1. LiSbTe2 [R-3m], (11-20) surface, 6.4 Å film: PBE+D3(BJ) electron work function 4.3 eV